First-principles data

Compound  Symmetry  Functional  net spin moment [Bohr magnetons per atom]
zirconium niobium telluride Zr2NbTe2  I4/mmm  r2SCAN+rVV10  0.0
Lu2Sc3O7  C2/m  r²SCAN  0.0